DFT results

rev-vdW-DF2 gives the elementary step hfac* + NH3* → H(hfac)* + NH2* over Rh(211) (Hhfac: hexafluoroacetylacetone (enol), hfac: hexafluoroacetylacetonate) a d_TS(N-H), breaking bond of 1.43 Å, a length of the forming O-H bond in the transition state of 1.16 Å, an imaginary frequency of the transition state (magnitude, rigid slab) of 976 cm^-1, a q_Bader(ads) at the TS of -1.08 e and a zero-point energy contribution to the forward activation barrier of -0.14 eV. HSE06 predicts that In on C's site in 3C-SiC (space group F-43m) (remark: not checked against measurements) has an emission bandwidth at 300 K for hole capture by a center of charge -1 of 0.39 eV. rev-vdW-DF2 predicts that NH3 adsorbed on Ru(0001) precovered with 5.9 O per nm² (1.02 nm² cell) (remark: this method missed its lab check on clean surfaces) has a chemisorption or physisorption energy (negative if bound) of -1.56 eV and a change in adsorption energy relative to the clean surface (positive = weaker binding) of -0.37 eV. LAK on r2SCAN geometries gives a Zn atom (bonded to 4 O; 2.90 Å from the defect) at an O vacancy holding one H (charge +1; as H on metal; the missing O was bonded to 2 In and 1 Zn; nearest metals In at 2.0 Å, In at 2.1 Å, Zn at 2.2 Å, Zn at 3.1 Å and Ga at 3.2 Å) in low-density amorphous structure of InGaZnO4 at 5.24 grams per cubic centimetre (remark: such values missed their lab check; a learned potential made the glass) a ⁶⁷Zn C_Q of 26.7 MHz.